Calculated properties

Ni3PdPt4Pb4 (I4mm), -1.5% biaxial strain in the (100) plane | DFT (PBEsol) | V/N: 17.2 Å3/atom
In4Ga2N3As3 (P3m1, #156) | PET-OMat-S (machine-learned potential) | V/N: 20.6 Å3/atom